According to r²SCAN, Mn$_{2}$Co$_{4}$Zn$_{3}$ [P$\bar{3}$m1, No. 164] has a C$_{abs}$/V of a small sphere in water (400–700 nm) of 15 μm²/μm³ and a C$_{abs}$/V of a small sphere in water (700–1350 nm) of 7.1 μm²/μm³.

According to r²SCAN, Pd$_{6}$In$_{2}$B [P4/mmm, No. 123] has an ε′(633 nm) of -10 and an imaginary permittivity ε″ at 633 nm of 18.

At the r²SCAN level, Au$_{8}$Al$_{2}$Si [Immm, No. 71] shows an ε$_{2}$^inter(3 eV) of 10 and an ε$_{2}$^inter(5 eV) of 4.6.

At the r²SCAN level, Y3GaOS [P21/m] shows a density of electronic states at ε$_{F}$ of 0.32 per eV per atom.

At the r²SCAN level, WNiPt [Imm2, No. 44] shows a 5d-projected electron count per W site in the occupied bands of 5.0, an occupied W 5d band center relative to the Fermi level of -3.44 eV, a 3d-projected electron count per Ni site in the occupied bands of 8.8, an occupied Ni 3d band center relative to the Fermi level of -2.06 eV, a 5d-projected electron count per Pt site in the occupied bands of 8.8 and an occupied Pt 5d band center relative to the Fermi level of -4.69 eV.

At the r²SCAN level, Ti$_{2}$CoGa$_{3}$ [P6$_{3}$/mmc, No. 194] shows an ε′(633 nm) of 6.5 and an imaginary permittivity ε″ at 633 nm of 25.

At the r2SCAN+rVV10 shifted to the HSE06 gap level, Tl2BiInBr6 [R3] shows an ordinary-ray index of refraction at a wavelength of 589 nm of 2.56 and a real part of the refractive index for E ∥ c at 589 nm of 2.48.

At the r2SCAN+rVV10 level, SrAuVTe$_{3}$ [P2$_{1}$/m, No. 11] shows a heat of formation of -0.8 eV per atom.

According to r2SCAN+rVV10, CsNaSnBr4 [P21/m] has a 5p-projected electron count per Cs site in the occupied bands of 6.0, a cesium 5p band centre (filled states only, valence band top at zero) of -7.40 eV, a 5s-projected electron count per Sn site in the occupied bands of 1.9, a tin 5s band centre (filled states only, valence band top at zero) of -4.85 eV, a 5p-projected electron count per Sn site in the occupied bands of 1.5 and a 4p-projected electron count per Br site in the occupied bands of 5.6.

According to r2SCAN+rVV10, CsRb$_{5}$Bi$_{2}$ [P3m1, No. 156] has a bulk modulus of 11 GPa.

According to r2SCAN+U+rVV10, Mn(NH$_{3}$)$_{2}$Cl$_{2}$ [C2/m, No. 12] has a hole effective mass m$_{h}$* at 4° from [001] of 2.5 m_e and an effective mass of holes at 4° to the bc-plane normal of 2.8 m_e.

According to r²SCAN, Y2Fe4Co13 [R3m] has a heat of formation of -0.1 eV per atom.

According to r²SCAN, Y5PSe4 [I4/mmm] (remark: metallic, and in good metals electrons carry most of the heat) has a ratio of bulk modulus to shear modulus of 1.89, a longitudinal wave speed c$_{L}$ of 5.08 km/s, a transverse sound velocity of 2.83 km/s, a Debye-averaged speed of sound of 3.15 km/s, a Debye temp. of 326 K and an amorphous limit of the lattice thermal conductivity of 0.72 W/m-K.

According to r²SCAN, K$_{2}$Cr$_{2}$O$_{7}$ [C2/c, No. 15] has an electric field gradient V$_{zz}$ at K of -0.60 ×10²¹ V/m², an electric field gradient asymmetry η at the potassium nucleus of 0.17, an absolute value of eQV_zz/h at the potassium nucleus of 0.869 MHz, a highest NQR transition frequency for K of 0.437 MHz, an electric field gradient V$_{zz}$ at Cr of 3.30 ×10²¹ V/m² and an electric field gradient asymmetry η at the chromium nucleus of 0.28.

At the r²SCAN level, LaNiPd [P-6m2] shows a ⟨q$_{Bader}$⟩(La) of 1.55 e, a ⟨q$_{Bader}$⟩(Ni) of -0.52 e and a ⟨q$_{Bader}$⟩(Pd) of -1.03 e.

According to r²SCAN, Sr$_{2}$PdAu$_{3}$As$_{4}$ [P$\bar{4}$m2, No. 115] has a heat of formation of -0.6 eV per atom.

At the r²SCAN level, CaZnSbF [P4/nmm, No. 129] shows a VB1–VB2 splitting of 0.00 eV.

According to r2SCAN+U+rVV10 shifted to the HSE06 gap, RbNaMnBr4 [P21/m] has a long-wavelength refractive index of 1.72, a high-frequency dielectric constant of 2.97, an optical constant n at 589 nm of 1.75, a birefringence in the long-wavelength limit of 0.018, a Δn at 589 nm of 0.019 and a V-number of 32.

According to r2SCAN+rVV10, La$_{4}$FeBi$_{2}$ [I4/mmm, No. 139] has an ε$_{2}$^inter(3 eV) of 15 and an ε$_{2}$^inter(5 eV) of 11.

At the r2SCAN+U level, Na2MnTiF8 [Cmmm] shows a net magnetization of 0.4 μB/atom.

According to r2SCAN+rVV10, Tl$_{3}$Ac$_{2}$PuSe$_{6}$ [C2/m, No. 12] has an effective hole mass 3° away from the [10$\bar{1}$] direction of 6.2 m_e, a m*$_{h}$ (∥ [101]) of 20 m_e and a m*$_{h}$,b of 49 m_e.

At the r²SCAN level, HfZr2Ni3PdAs4 [Pm] shows a closest Ni–As contact distance of 2.34 Å, a closest Pd–As contact distance of 2.50 Å, a closest Hf–As contact distance of 2.60 Å and a closest Zr–As contact distance of 2.73 Å.

According to r²SCAN, PtRhO$_{2}$ [R$\bar{3}$m, No. 166] has an intraband plasma frequency of 4.36 eV, an RMS Fermi velocity of 9.71 ×10⁵ m/s, a ρ$_{0}$ × λ of 25.1 ×10⁻¹⁶ Ω m², an ω$_{p}$,min of 0.12 eV, a largest principal value of ω$_{p}$ of 5.35 eV and a ρλ product along the best axis of 16.7 ×10⁻¹⁶ Ω m².

At the r²SCAN level, Sr$_{2}$NiH$_{5}$ [I4mm, No. 107] shows a closest Ni–H contact distance of 1.63 Å and a closest Sr–H contact distance of 2.59 Å.